DFT results

| crystal | space group | case | functional | remark | ΔE_f [eV atom⁻¹] | observed |
|---|---|---|---|---|---|---|
| rock-salt CdSe | - | - | MACE-MPA-0 (machine-learned potential) | doubtful: it includes the strain energy of another functional's geometry | -0.48 | CdSe (hexagonal, P63mc): formation enthalpy = -136 kJ/mol |
| Al6In4TiHf | I-42m | - | PET-MAD-S 1.6 (machine-learned potential) | - | -0.14 | - |
| Al2B3N5 | I-4m2 | - | RPA@r²SCAN | - | -1.13 | - |
| MoTi2Te6 | C2/m | - | SevenNet-0 (machine-learned potential) | doubtful: it includes the strain energy of another functional's geometry | -0.60 | - |
| MoNb2Si3Ge3 | C2 | - | SOGGA11 | - | -0.36 | - |
| ZnRhSr2 | Amm2 | - | TM | doubtful: it includes the strain energy of another functional's geometry | -0.17 | - |
| Ti6CSb | R-3 | - | MACE-MPA-0 (machine-learned potential) | - | -0.41 | - |
| Ce2AsCl2I | P4mm | - | PET-OMat-S (machine-learned potential) | - | -1.65 | - |
| Pd4MnSc5 | P4/mmm | spins ferromagnetic | HSE06 hybrid DFT | doubtful: it includes the strain energy of another functional's geometry | -0.76 | - |
| cubic Al3Ti | - | - | MACE-MPA-0 (machine-learned potential) | - | -0.39 | Al3Ti (I4/mmm): formation enthalpy = -34 kcal/mol |
| Ti2Se5S | Pm | - | r²SCAN+rVV10 | doubtful: it includes the strain energy of another functional's geometry | -1.00 | - |
| Co4Ga3Sn | R-3m | - | GGA-PBEsol | - | -0.20 | - |
| InPdPt2Mg4 | R-3m | - | PET-OMat-S (machine-learned potential) | - | -0.63 | - |
| Ag7Ni3 | C2/m | - | PET-OMat-S (machine-learned potential) | - | 0.19 | - |
| ZrHf3C3N | Amm2 | - | PET-MAD-S 1.6 (machine-learned potential) | - | -1.37 | - |
| TiNi2 | Fd-3m | - | MACE-MPA-0 (machine-learned potential) | - | -0.35 | - |
| RhNiV2 | Cmcm | - | HSE06 hybrid DFT | doubtful: it includes the strain energy of another functional's geometry | -0.29 | - |
| InNi2 | Fd-3m | - | HSE06 hybrid DFT | doubtful: it includes the strain energy of another functional's geometry | 0.02 | - |
| PtAg5 | P-62m | - | HSE06 hybrid DFT | doubtful: it includes the strain energy of another functional's geometry | 0.00 | - |
| IrCo2AgAl4 | C2 | - | HSE06 hybrid DFT | doubtful: it includes the strain energy of another functional's geometry | -0.40 | - |
| C2H4N4 | Cc | - | TM | doubtful: it includes the strain energy of another functional's geometry | 0.02 | - |
| MgSrSSe | R3m | - | MACE-MPA-0 (machine-learned potential) | - | -1.66 | - |
| Ba3N | Cmme | - | r²SCAN+D3(BJ) | - | -0.34 | - |
| Ga2O2ClBr | Pmm2 | - | r²SCAN+D3(BJ) | - | -1.71 | - |
| Al8GaSi | P1 | - | GAM | - | -0.03 | - |
| PtSrO3 | Cmcm | - | MACE-MPA-0+D3(BJ) (machine-learned potential) | - | -1.73 | - |
| CdSb2 | Pa-3 | - | GGA-PBEsol | - | 0.16 | - |
| CuAg2CaF8 | I-4 | - | SevenNet-l3i5 (machine-learned potential) | - | -1.87 | - |
| Cd5SeTe4 | I-4 | - | PBEsol+D3 | - | -0.31 | - |
| ZnTeSe4 | P2/c | - | PET-OMAD-S (machine-learned potential) | - | -0.05 | - |
| Hg2Mg5Se7 | R3m | - | GGA-PBEsol | - | -0.92 | - |
| Co2NiSi2 | P3m1 | - | OFR2 | doubtful: it includes the strain energy of another functional's geometry | -0.09 | - |